Simulation summary

crystal	system	theory	remark	result
H/Si(100)-(2×1) (1 ML, one H per dimer atom)	O atom (in C4H10AlO; bonded to C and Al) of the adsorbed product of the step Si-H* + AlMe2(OiPr) → Si-AlMe(OiPr)* + CH4, adsorbed at a surface density of 0.85 × 10¹⁴ per cm²	r2SCAN+rVV10	the product may have lower forms	bond length O-C 1.42 Å; bond length O-Al 1.69 Å; height above the adsorbate-free surface's top heavy atom 3.5 Å
CH3-functionalized a-SiO2 with 4.1 Si-CH3 sites per nm²	O atom (in C11H20O2; bonded to C, and to Si of the surface; accepting an H bond from O) of reacted 2,2,6,6-tetramethyl-3,5-heptanedione (enol) (turned into C12H23O2 (with CH3 from the slab, on Si)), adsorbed at a surface density of 0.34 × 10¹⁴ per cm²	r2SCAN+rVV10	one small patch, and a learned potential made the glass; other products may be lower	bond length O-C 1.45 Å; bond length O-Si (to the surface) 1.61 Å; hydrogen-bond length from H to its acceptor (accepted from O) 1.75 Å; height above the adsorbate-free surface's top heavy atom -0.7 Å
Ru(0001) with 1 ML of H in fcc sites	O atom (in C2H5O; bonded to C, and to 3 Ru of the surface) of reacted MeCHO (turned into C2H5O (with H from the slab, on Ru)), adsorbed at a surface density of 0.99 × 10¹⁴ per cm²	r2SCAN+rVV10	other products may be lower	bond length O-C 1.43 Å; shortest bond length O-Ru (to the surface) 2.12 Å; longest bond length O-Ru (to the surface) 2.14 Å; height above the adsorbate-free surface's top heavy atom 1.5 Å